Calculated properties

| Formula | Symmetry | System | Method | Result |
|---|---|---|---|---|
| W2Mo | P-3m1 | (10-10) surface, 15.4 Å film | GGA-PBEsol | density of states within about 0.2 eV of the Fermi level 0.594 states/eV per atom |
| Au-Cu-Sn compound AuCuSn$_{2}$ | #164 | - | GGA-PBEsol | density of states within about 0.2 eV of the Fermi level 0.340 states/eV per atom; mean Fermi velocity 11.05 10⁵ m/s |